According to r²SCAN, Yb4Ge2O in I4/mmm has a density of 9.06 g/cm^3, a ΔE vs. competing phases of -1 meV/atom, a cohesive energy of 4.16 eV per atom and a total density of states (TDOS) at EF of 2.30 per eV per atom.